First-principles data

| crystal | space group | case | method | remark | result |
|---|---|---|---|---|---|
| BN | F-43m | Mg on B's site next to Si on B's site, in its lowest form at each charge | HSE06 | a charge isn't stable at this strain; not checked against measurements | ΔE_f at +2% biaxial strain in the (001) plane, lowest-energy defect orientation, q = +1, E_F = E_VBM -1150 meV |
| ligand substitution in water (C6H4O2²⁻ + [Ti(H2O)6]³⁺ ⇌ [Ti(C6H4O2)(H2O)4]⁺ + 2 H2O) | - | ligand, in any protonation state: catecholate | ωB97M-V/SMD//B3LYP-D4 with 12 explicit outer waters | this method missed its lab check; the method's mean absolute error on like measurements is 2.5 log units | log₁₀ K_bind (25 °C) 22.3; standard Gibbs free energy of reaction at 25 °C -127.4 kJ mol⁻¹ |
| conversion of adsorbed RhCl(CO)2 and adsorbed boron into adsorbed Rh(CO)2 and adsorbed BCl on Rh(100) | - | - | optB88-vdW//rev-vdW-DF2 | the same calculation in rev-vdW-DF2 missed its lab check | activation energy relative to the separately adsorbed reactants 0.72 eV |
| amorphous In-Ga-O with In:Ga = 2:1 | - | In atom (bonded to 5 O; 2.54 Å from the defect) at interstitial H (charge -1; as a hydroxyl; nearest metals Ga at 2.4 Å, In at 2.5 Å, In at 2.7 Å, In at 2.7 Å and In at 2.8 Å) | r2SCAN | not checked against measurements; a learned potential made the glass; metals trap two of the electrons, and in HSE06 such forms are almost never as stable as charge +1; without the cell's charged background, about 0.2 eV higher per unit of positive charge; with the core hole its sign may differ | initial-state In 1s core-level shift (CLS) from the mean In binding energy in the defect-free film -0.25 eV; initial-state In 1s core-level shift (CLS) from the same atom's binding energy in the pristine structure -0.09 eV |
| formation of adsorbed HCl from RuCl* and H*, leaving Ru*, on Al/Ru-terminated RuAl(110) | - | - | optB88-vdW//rev-vdW-DF2 | this method puts whole depositions too far uphill | reaction energy at infinite separation of the adsorbed species 1.90 eV |
| the second transition state in the aqueous cleavage of the Si-N bond of Si(NH2)F2-N(SiH3)2 (a cluster model of silicon nitride) by two HF | - | 3 further explicit waters, etchant at 1 mol/L, its parts already together, associative path; at this point: Si-F forms and H transfer | B3LYP-D4/C-PCM | - | length of the Si–N bond to the leaving group 1.732 Å; absolute value of the imaginary frequency 50 cm^-1; Si···F distance for the bond being formed 2.693 Å; ∠(incoming group···central atom–leaving group) 174 deg |
| (0001) face of beta-Si3N4 bearing 6.0 fluorine atoms and 6.0 NH per square nanometer | - | etch step (*N)2(*NH)SiF + Cl(g) → (*N)2SiClF + *NH• (Cl• breaking the Si-N back bond (to *NH), from the Si side), in-plane supercell area: 1.50 nm2 | RPBE//r2SCAN+rVV10 | not checked against measurements; other bonds change too; without the halogen atom's spin-orbit coupling | ΔE_rxn (separated reactants → product) 3.83 eV |
| gaseous PbMe2 | - | name: dimethyllead | binary-encounter-Bethe (BEB) theory on G0W0 levels//ωB97X-D3(BJ) | not checked against measurements; too low, as an outer core shell is left out | total electron impact ionisation cross-section at 10 eV 0.694 Å²; total electron impact ionisation cross-section at 12 eV 1.62 Å²; total electron impact ionisation cross-section at 15 eV 3.13 Å²; total electron impact ionisation cross-section at 20 eV 6.00 Å²; total electron impact ionisation cross-section at 30 eV 9.51 Å²; total electron impact ionisation cross-section at 50 eV 11.7 Å² |